Calculated properties

Q: What does DFT-r2SCAN give for Sc4GaTe (#62)?
A: The Sc 3d PDOS per atom integrated over occupied states is 1.9, the normalized first moment of the occupied Sc 3d projected density of states about E_F is -1.27 eV, the Ga 4s PDOS per atom integrated over occupied states is 1.2, the normalized first moment of the occupied Ga 4s projected density of states about E_F is -6.48 eV, the Ga 4p PDOS per atom integrated over occupied states is 2.9 and the normalized first moment of the occupied Ga 4p projected density of states about E_F is -1.80 eV.

Q: What does DFT-r2SCAN give for Gd5O4(TeO3)2Br3 (#12)?
A: The Te 5p PDOS per atom integrated over occupied states is 1.9, the band center ε_5p − E_VBM of occupied Te states is -4.30 eV, the Br 4p PDOS per atom integrated over occupied states is 5.5, the band center ε_4p − E_VBM of occupied Br states is -1.08 eV, the O 2p PDOS per atom integrated over occupied states is 4.9 and the band center ε_2p − E_VBM of occupied O states is -2.18 eV.

Q: What does DFT-r2SCAN give for VCoNi2 (P4/mmm)?
A: The V 3d PDOS per atom integrated over occupied states is 3.9, the normalized first moment of the occupied V 3d projected density of states about E_F is -2.92 eV, the Co 3d PDOS per atom integrated over occupied states is 7.9, the normalized first moment of the occupied Co 3d projected density of states about E_F is -2.43 eV, the Ni 3d PDOS per atom integrated over occupied states is 8.8 and the normalized first moment of the occupied Ni 3d projected density of states about E_F is -2.53 eV.

Task: estimate the r2SCAN+rVV10 result for C18H13N3 (P-1).
Answer: C 2p PDOS per atom integrated over occupied states 2.7, band center ε_2p − E_VBM of occupied C states -5.00 eV, H 1s PDOS per atom integrated over occupied states 0.7, band center ε_1s − E_VBM of occupied H states -5.74 eV, N 2p PDOS per atom integrated over occupied states 3.5 and band center ε_2p − E_VBM of occupied N states -3.70 eV

Task: estimate the DFT-r2SCAN result for BaAgAu4Sn2 (#166).
Answer: Ba 5p PDOS per atom integrated over occupied states 6.0, normalized first moment of the occupied Ba 5p projected density of states about E_F -13.66 eV, Ag 4d PDOS per atom integrated over occupied states 9.9, normalized first moment of the occupied Ag 4d projected density of states about E_F -4.69 eV, Au 5d PDOS per atom integrated over occupied states 9.7 and normalized first moment of the occupied Au 5d projected density of states about E_F -4.51 eV

Task: estimate the r2SCAN+rVV10 result for Ga2TeSe4 (#87).
Answer: Ga 4s PDOS per atom integrated over occupied states 1.0, band center ε_4s − E_VBM of occupied Ga states -7.05 eV, Ga 4p PDOS per atom integrated over occupied states 1.7, Te 5s PDOS per atom integrated over occupied states 2.0, band center ε_5s − E_VBM of occupied Te states -10.17 eV and Te 5p PDOS per atom integrated over occupied states 3.7

Q: What does DFT-r2SCAN give for Sc6Ni18Si11 (#71)?
A: The Sc 3d PDOS per atom integrated over occupied states is 2.0, the normalized first moment of the occupied Sc 3d projected density of states about E_F is -2.78 eV, the Ni 3d PDOS per atom integrated over occupied states is 8.9, the normalized first moment of the occupied Ni 3d projected density of states about E_F is -2.43 eV, the Si 3p PDOS per atom integrated over occupied states is 3.2 and the normalized first moment of the occupied Si 3p projected density of states about E_F is -4.38 eV.

Task: estimate the r2SCAN+U+rVV10 result for Tl2MnI5 (#1).
Answer: Tl 6s PDOS per atom integrated over occupied states 1.9, normalized first moment of the occupied Tl 6s projected density of states about E_F -4.45 eV, Tl 6p PDOS per atom integrated over occupied states 1.0, Mn 3d PDOS per atom integrated over occupied states 5.3, normalized first moment of the occupied Mn 3d projected density of states about E_F -4.19 eV and I 5p PDOS per atom integrated over occupied states 5.3

Q: What does r2SCAN+rVV10 give for Cs3PbCd2Cl9 (#164)?
A: The Cs 5p PDOS per atom integrated over occupied states is 6.0, the band center ε_5p − E_VBM of occupied Cs states is -6.92 eV, the Pb 6s PDOS per atom integrated over occupied states is 1.9, the band center ε_6s − E_VBM of occupied Pb states is -6.00 eV, the Pb 6p PDOS per atom integrated over occupied states is 1.3 and the Cd 4d PDOS per atom integrated over occupied states is 10.

Task: estimate the r2SCAN+rVV10 result for Hg3Sb2At2 (#2).
Answer: Hg 5d PDOS per atom integrated over occupied states 9.9, band center ε_5d − E_VBM of occupied Hg states -6.91 eV, Sb 5s PDOS per atom integrated over occupied states 1.9, band center ε_5s − E_VBM of occupied Sb states -8.86 eV, Sb 5p PDOS per atom integrated over occupied states 3.6 and band center ε_5p − E_VBM of occupied Sb states -2.37 eV

Q: What does DFT-r2SCAN give for MgMnRu2C (#123)?
A: The Mn 3d PDOS per atom integrated over occupied states is 5.5, the normalized first moment of the occupied Mn 3d projected density of states about E_F is -2.78 eV, the Ru 4d PDOS per atom integrated over occupied states is 7.3, the normalized first moment of the occupied Ru 4d projected density of states about E_F is -2.28 eV, the C 2p PDOS per atom integrated over occupied states is 3.3 and the normalized first moment of the occupied C 2p projected density of states about E_F is -5.23 eV.

Task: estimate the r2SCAN+rVV10 result for Mn2NbSe6 (C2/m).
Answer: Mn 3d PDOS per atom integrated over occupied states 5.3, normalized first moment of the occupied Mn 3d projected density of states about E_F -3.75 eV, Nb 4d PDOS per atom integrated over occupied states 3.9, Se 4p PDOS per atom integrated over occupied states 4.5 and normalized first moment of the occupied Se 4p projected density of states about E_F -3.33 eV

Q: What does DFT-r2SCAN give for YTa3O9 (#62)?
A: The Y 4d PDOS per atom integrated over occupied states is 1.1, the band center ε_4d − E_VBM of occupied Y states is -3.21 eV, the Ta 5d PDOS per atom integrated over occupied states is 2.3, the band center ε_5d − E_VBM of occupied Ta states is -4.26 eV, the O 2p PDOS per atom integrated over occupied states is 4.9 and the band center ε_2p − E_VBM of occupied O states is -2.79 eV.

Q: What does r2SCAN+rVV10 give for Sr4PSe2Cl (I4/mmm)?
A: The P 3p PDOS per atom integrated over occupied states is 5.0, the band center ε_3p − E_VBM of occupied P states is -0.60 eV, the Se 4p PDOS per atom integrated over occupied states is 5.4, the band center ε_4p − E_VBM of occupied Se states is -2.30 eV, the Cl 3p PDOS per atom integrated over occupied states is 5.8 and the band center ε_3p − E_VBM of occupied Cl states is -5.17 eV.

Q: What does DFT-r2SCAN give for Zr6In2S (#225)?
A: The S 3p PDOS per atom integrated over occupied states is 4.3 and the band center ε_3p − E_VBM of occupied S states is -5.97 eV.

Q: What does r2SCAN+rVV10 give for Sr2ZnSbAs (P21/m)?
A: The Zn 3d PDOS per atom integrated over occupied states is 10, the band center ε_3d − E_VBM of occupied Zn states is -7.51 eV, the Sb 5s PDOS per atom integrated over occupied states is 1.8, the band center ε_5s − E_VBM of occupied Sb states is -9.22 eV, the Sb 5p PDOS per atom integrated over occupied states is 4.7 and the band center ε_5p − E_VBM of occupied Sb states is -2.12 eV.

Task: estimate the r2SCAN+rVV10 result for C6H12Cl4Hg2N4 (#70).
Answer: Hg 5d PDOS per atom integrated over occupied states 9.9, band center ε_5d − E_VBM of occupied Hg states -5.57 eV, C 2p PDOS per atom integrated over occupied states 2.8, band center ε_2p − E_VBM of occupied C states -5.67 eV, N 2p PDOS per atom integrated over occupied states 3.6 and band center ε_2p − E_VBM of occupied N states -4.25 eV

Q: What does DFT-r2SCAN give for Ca5Cd3 (#123)?
A: The Cd 4d PDOS per atom integrated over occupied states is 10 and the normalized first moment of the occupied Cd 4d projected density of states about E_F is -8.91 eV.

Task: estimate the DFT-r2SCAN result for Sc3Mg3PdPt2 (#189).
Answer: Sc 3d PDOS per atom integrated over occupied states 1.8, normalized first moment of the occupied Sc 3d projected density of states about E_F -2.17 eV, Pd 4d PDOS per atom integrated over occupied states 9.6, normalized first moment of the occupied Pd 4d projected density of states about E_F -3.68 eV, Pt 5d PDOS per atom integrated over occupied states 9.2 and normalized first moment of the occupied Pt 5d projected density of states about E_F -3.67 eV

Task: estimate the DFT-r2SCAN result for ordered CaIn0.2Ga0.8 (#123).
Answer: In 5s PDOS per atom integrated over occupied states 1.5, normalized first moment of the occupied In 5s projected density of states about E_F -5.25 eV, In 5p PDOS per atom integrated over occupied states 2.7, normalized first moment of the occupied In 5p projected density of states about E_F -1.59 eV, Ga 4s PDOS per atom integrated over occupied states 1.6 and normalized first moment of the occupied Ga 4s projected density of states about E_F -5.87 eV

Task: estimate the r2SCAN+rVV10 result for C8H6FKO3 (#14).
Answer: O 2p PDOS per atom integrated over occupied states 4.6, band center ε_2p − E_VBM of occupied O states -3.28 eV, F 2p PDOS per atom integrated over occupied states 5.2 and band center ε_2p − E_VBM of occupied F states -5.77 eV

Task: estimate the r2SCAN+U+rVV10 result for NaMn2Cl5 (#63).
Answer: Mn 3d PDOS per atom integrated over occupied states 5.2, band center ε_3d − E_VBM of occupied Mn states -2.46 eV, Cl 3p PDOS per atom integrated over occupied states 5.7 and band center ε_3p − E_VBM of occupied Cl states -1.83 eV

Q: What does DFT-r2SCAN give for Cu4Au4In (#87)?
A: The In 5p PDOS per atom integrated over occupied states is 2.5 and the normalized first moment of the occupied In 5p projected density of states about E_F is -3.99 eV.

Task: estimate the r2SCAN+rVV10 result for C24H32N10NiO10 (#2).
Answer: N 2p PDOS per atom integrated over occupied states 3.6, band center ε_2p − E_VBM of occupied N states -5.42 eV, H 1s PDOS per atom integrated over occupied states 0.6 and band center ε_1s − E_VBM of occupied H states -7.28 eV